According to DFT-r2SCAN, cubic Na3InF6 [Fm-3m] has a unit-cell parameter a of 8.403 Å, a ρ_calc of 3.333 g/cm^3 and an average distance from each atom to its closest neighbor of 2.249 Å.

At the r2SCAN+rVV10 level, hexagonal YSeH [P-6m2] (ε_[11-20] = -1.2%, uniaxial) shows a calculated band gap Eg of 2.11 eV.